First-principles data

The (100) facet of Rb2Pt(CN)4 in Imma (terminated by a half layer of Rb over N) was studied in r²SCAN, where its surface energy equals 0.20 J/m².
Within r2SCAN+rVV10, Ba6RhN in C2/m is found to have an exfoliation energy of 38.2 meV/Å², an exfoliation energy of 247 meV/atom, a layer states at Fermi level of 1.25 per eV per atom, a layer work function of 2.52 eV and a layer thickness between outermost nuclei of 3.87 Å.
Within HSE, F(i) diffusion in Y2O3 (bixbyite, singly negative) (remark: this method missed its lab check) is found to have a migration barrier (in all three dimensions) of 1.88 eV.
An excess electron self-trapped as a small polaron in Ru3Al2Si3 in P-1 was studied in r²SCAN (remark: no self-trapped carrier was found), where its trapping energy equals 0.00 eV.
The (Ge(Zr)–N(O)) defect complex in monoclinic ZrO2 in P2_1/c was studied in HSE (remark: the host may rearrange around Ge_Zr–N_O(+7); Ge_Zr–N_O(+7) may not be converged), where its binding energy (positive if they attract) (Fermi level at the host's own trapped hole's level) equals 1.65 eV.
The (100) facet of BaSrSnSe4 in Ama2 (terminated by a half layer of Ba over Se) was studied in r2SCAN+rVV10, where its surface energy equals 0.49 J/m².
Ba on Cs's site in CsSbF4 in Pbam (site 4h at 0.14 0.76 0.5) was studied in r2SCAN with HSE06 band edges, where its transition level above valence band (+1/-1) equals 4.37 eV and its transition level below conduction band (+1/-1) equals 1.47 eV.
Within r²SCAN, the (101) surface of GeV4Se8 in I-4m2 (ending in Ge over 4 Se) is found to have a work function of 5.45 eV.
Within r2SCAN+rVV10, TlPaI6 in C2/m is found to have an exfoliation energy of 11.8 meV/Å², an exfoliation energy of 88 meV/atom and a layer ionisation energy of 6.59 eV.
The (10-10) facet of LaPt5 in P6/mmm (terminated by Pt over 2 Pt) was studied in r²SCAN, where its work function equals 5.49 eV.
Within r²SCAN, the (0001) facet of NiAs-type FeSb (terminated by a half layer of Fe over Sb) is found to have an outer atoms move out from slab middle (Fe) of -0.18 Å.
Within r2SCAN+rVV10, the indium–tellurium anti-site defect pair in In2TeS4 in I4/m (charge: 0) is found to have an energy to exchange two nearby atoms of 2.10 eV.